Computed values

ωB97M-V//ωB97X-D3(BJ) gives the gas-phase dissociation Fe(C4H6)(CO)⁺ → Fe(CO)⁺ + 1,3-C4H6 (ligand: butadiene) (remark: not checked against measurements) a reaction energy for dissociation at 0 K of 2.24 eV.